Calculated properties

According to rev-vdW-DF2, Si adsorbed on Nb(110) (1.6 Si atoms per nm², energetically preferred site) (remark: this method missed its lab check on pure metals) has an adsorption energy of Si w.r.t. the bulk Si chemical potential, negative if exothermic of -0.42 eV.
At the RPBE-D3(0) on r2SCAN+rVV10 geometries level, one Ne atom on a free-standing trigonal prismatic (1H) MoTe2 monolayer with one top-plane Te atom removed (remark: r2SCAN+rVV10 missed its lab check on the few such cases measured) shows an upper-side physisorption energy E_ads, negative for binding of -0.060 eV.